| formula | space group | functional | result |
|---|---|---|---|
| Ba1 F4 O1 V1 | Pca21, No. 29 | r²SCAN+U | hole mass (along c) 48 m_e |
| Ba1 Cs1 F3 | C2/c, No. 15 | r2SCAN meta-GGA | hole mass (along [10−1]) 1.9 m_e; hole mass (along b) 5.7 m_e; hole mass (along [101]) 5.9 m_e |
| RbLiDy2O4 | Cmcm | r2SCAN meta-GGA | hole mass (along c) 2.6 m_e; hole mass (along a) 5.2 m_e; hole mass (along b) 21 m_e |
| C15H12Br2O3 | P-1, No. 2 | r²SCAN+rVV10 | hole mass (at 11° from the normal to the bc plane) 3.9 m_e; hole mass (at 9° from b) 14 m_e; hole mass (at 2° from the normal to the ab plane) 23 m_e |
| B4 O7 Sr1 | Pmn21, No. 31 | r2SCAN meta-GGA | hole mass (along c) 2.5 m_e; hole mass (along a) 11 m_e; hole mass (along b) 12 m_e |
| CdZn2O3 | Cc | r2SCAN meta-GGA | hole mass (at 8° from the normal to the bc plane) 1.3 m_e; hole mass (along b) 1.9 m_e; hole mass (at 8° from c) 2.1 m_e |
| Bi1 P2 S7 Tl1 | P21/c, No. 14 | r2SCAN meta-GGA | hole mass (at 12° from the normal to the ab plane) 0.79 m_e; hole mass (along b) 1.4 m_e; hole mass (at 12° from a) 3.2 m_e |
| Cl6 Cr1 Na1 Sc1 | C2/c, No. 15 | r²SCAN+U+rVV10 | hole mass (at 14° from a) 49 m_e |